Calculated properties

compound; system; method; remark; result
SiO2 on Si0.5Ge0.5(001) strained to Si; "O atom (bonded to 2 Si at 1.61 Å with an angle of 148°; 3.3 Å from the defect's centre; 0.8 Å into the amorphous SiO2 from the interface) at a Si dangling bond (backed by two Si and one Ge, a model of the Pb1 centre) (charge 0; spin moment 1 μB; 1.0 Å into the Si0.5Ge0.5 from the interface) in a stack"; HSE06 ΔSCF; "atoms' shifts narrowly missed their lab check; one small model of the interface; the alloy is an ordered stand-in; the mean of any spin-split line"; O 1s XPS peak shift toward higher binding energy from the average position inside the amorphous SiO2 before the defect is introduced -0.70 eV
Al2O3 on (0001) Al0.25Ga0.75N; "O atom (bonded to 4 Al at 1.88 to 2.17 Å; 2.4 Å from the defect's centre; 3.2 Å into the amorphous Al2O3 from the interface at the N face (000-1) of Al0.25Ga0.75N) at an O vacancy (charge 0; 1.7 Å into the amorphous Al2O3 from the interface at the N face (000-1) of Al0.25Ga0.75N) in a stack"; r²SCAN ΔSCF on HSE06 geometries; "atoms' shifts narrowly missed their lab check; one small model of the interface; the glass has partly ordered; atoms move off their sites; a bond of the stack has broken"; O 1s core-level shift relative to the same atom in the defect-free structure 0.72 eV
amorphous mixed oxide of indium, gallium and zinc in the atomic proportions 3:2:1; "O atom (of a hydroxyl; neighbours In at 2.12 Å (which has 6 O), In at 2.26 Å (6 O); H at 0.976 Å; 0.98 Å from the defect) at interstitial H (charge +1; as a hydroxyl; nearest metals Ga at 2.5 Å, In at 2.6 Å, In at 2.7 Å, In at 2.8 Å and In at 2.8 Å)"; r²SCAN ΔSCF; "a learned potential made the glass; without the cell's charged background, about 0.2 eV higher per unit of positive charge"; EB(O 1s) − ⟨EB(O 1s, defect-free film)⟩ 1.10 eV
amorphous Ga-Zn oxide (Ga:Zn = 1:5); "O atom (of a hydroxyl; neighbours Zn at 1.98 Å (which has 4 O), Zn at 2.12 Å (4 O), Zn at 2.25 Å (3 O); H at 0.994 Å; 0.99 Å from the defect) at interstitial H (charge -1; as a hydroxyl; nearest metals Zn at 2.5 Å, Zn at 2.5 Å, Zn at 2.8 Å, Zn at 2.9 Å and Ga at 3.0 Å)"; LAK ΔSCF on r²SCAN geometries; "a learned potential made the glass; metals trap two of the electrons, and in HSE06 such forms are almost never as stable as charge +1; includes a lasting rearrangement of the glass; without the cell's charged background, about 0.2 eV higher per unit of positive charge"; EB(O 1s) − ⟨EB(O 1s, defect-free film)⟩ 1.76 eV
heterostructure of Al2O3 on 4H-SiC with (0001) substrate orientation; "O atom (bonded to 3 Al at 1.78 to 1.89 Å; 3.2 Å from the defect's centre; 2.8 Å into the amorphous Al2O3 from the interface at the Si face (0001) of 4H-SiC) at an O vacancy (charge 0; 2.9 Å into the amorphous Al2O3 from the interface at the Si face (0001) of 4H-SiC) in a stack"; r²SCAN ΔSCF on HSE06 geometries; "atoms' shifts narrowly missed their lab check; one small model of the interface"; O 1s XPS peak shift toward higher binding energy from the average position inside the amorphous Al2O3 before the defect is introduced -0.83 eV
Si(001)–HfSiO4 interface; "O atom (bonded to 2 Hf at 1.92 to 1.93 Å with an angle of 135°; 1.2 Å from the defect's centre; 2.5 Å into the amorphous HfSiO4 from the interface) at an O vacancy (charge 0; 2.8 Å into the amorphous HfSiO4 from the interface) in a stack"; HSE06 ΔSCF; "atoms' shifts narrowly missed their lab check; one small model of the interface; includes a wider rearrangement of the stack; atoms move off their sites"; O 1s core-level shift relative to the same atom in the defect-free structure -0.83 eV
amorphous Ga-Zn mixed oxide with a molar Ga-to-Zn ratio of 2:1; "O atom (of a hydroxyl; neighbours Ga at 1.88 Å (which has 4 O), Zn at 2.02 Å (4 O); H at 0.980 Å; 0.98 Å from the defect) at interstitial H (charge +1; as a hydroxyl; nearest metals Ga at 2.4 Å, Zn at 2.4 Å, Ga at 2.6 Å, Ga at 3.1 Å and Ga at 3.3 Å)"; HSE06 ΔSCF on r²SCAN geometries; "a learned potential made the glass; without the cell's charged background, about 0.2 eV higher per unit of positive charge"; EB(O 1s) − ⟨EB(O 1s, defect-free film)⟩ 1.60 eV
Al2O3 film on a cation-terminated (001) In0.5Ga0.5As substrate; "O atom (bonded to 3 Al at 1.75 to 1.86 Å; 1.6 Å from the defect's centre; 2.2 Å into the amorphous Al2O3 from the interface) at an O vacancy (charge 0; 1.7 Å into the amorphous Al2O3 from the interface) in a stack"; PBEsol ΔSCF on HSE06 geometries; "atoms' shifts narrowly missed their lab check; one small model of the interface; the alloy is an ordered stand-in; includes a wider rearrangement of the stack; its carriers may lie in a trap of the stack's own"; "O 1s core-level shift relative to the same atom in the defect-free structure 2.32 eV; O 1s initial-state shift referenced to the same atom without the defect 1.98 eV; contribution of final-state screening to the oxygen 1s XPS shift compared with the same atom without the defect 0.34 eV"
a-Al2O3-coated a-InGaZn4O7; "O atom (bonded to 3 Al at 1.83 Å; 2.5 Å from the defect's centre; 5.0 Å into the amorphous Al2O3 from the interface) at an O vacancy with added N (charge -1; 5.3 Å into the amorphous Al2O3 from the interface) in a stack"; HSE06 ΔSCF; "atoms' shifts narrowly missed their lab check; one small model of the interface"; O 1s core-level shift relative to the same atom in the defect-free structure -1.22 eV
a-HfO2-coated a-InGaZnO4; "O atom (bonded to 1 H at 0.96 Å, 1 Zn at 2.15 Å and 2 In at 2.24 to 2.35 Å; bonded to the added H; 4.9 Å into the amorphous InGaZnO4 from the interface) at a Ga vacancy with added 2 H (charge -1; 4.0 Å into the amorphous InGaZnO4 from the interface) in a stack"; PBEsol ΔSCF on HSE06 geometries; "atoms' shifts narrowly missed their lab check; one small model of the interface; includes a wider rearrangement of the stack; the passivant doesn't stay bonded at the defect"; "O 1s core-level shift relative to the same atom in the defect-free structure 2.06 eV; O 1s initial-state shift referenced to the same atom without the defect 1.28 eV; contribution of final-state screening to the oxygen 1s XPS shift compared with the same atom without the defect 0.78 eV"
a-Al2O3/β-Ga2O3(-201); "O atom (bonded to 3 Ga at 1.89 to 1.93 Å; 2.5 Å from the defect's centre; 6.1 Å into the β-Ga2O3 from the other interface) at an O vacancy (charge +2; 6.0 Å into the β-Ga2O3 from the interface) in a stack"; HSE06 ΔSCF; "atoms' shifts narrowly missed their lab check; one small model of the interface; the glass has partly ordered"; O 1s core-level shift relative to the same atom in the defect-free structure 0.97 eV
amorphous In-Zn mixed oxide with a molar In-to-Zn ratio of 1:5; O atom (neighbours Zn at 1.89 Å (which has 3 O), Zn at 1.95 Å (4 O), Zn at 2.10 Å (5 O), In at 2.19 Å (5 O)), defect-free, quenched sample 6; r²SCAN ΔSCF; "not checked against measurements; a learned potential made the glass"; EB(O 1s) − ⟨EB(O 1s, defect-free film)⟩ 0.11 eV
monoclinic HfO2(001) on amorphous SiO2; "O atom (bonded to 2 Si at 1.61 to 1.67 Å with an angle of 131°; 3.4 Å from the defect's centre; 2.7 Å into the amorphous SiO2 from the interface) at an O vacancy with added 2 F (charge 0; 0.1 Å into the amorphous SiO2 from the interface) in a stack"; HSE06 ΔSCF; "atoms' shifts narrowly missed their lab check; one small model of the interface; atoms move off their sites; includes this model's interface dipole"; O 1s core-level shift (CLS) referenced to the mean binding energy within the m-HfO2 in the absence of the defect 2.05 eV
adsorbate-free Al(111); "O atom (in CO; bonded to C; O-C 1.21 Å) of the adsorbed product of the step Co(C5H5)(CO)* → Co(C5H5)* + CO* (earlier: CoCp(CO)2 dissociates at its bond to CO), coverage 0.91 per nm²"; PBEsol ΔSCF on r²SCAN+rVV10 geometries; "not checked against measurements; the product may have lower forms"; ΔEB(O 1s) + Φ(adsorbate-free surface), relative to gaseous (C5H5)Co(CO)2, O bonded to C -4.63 eV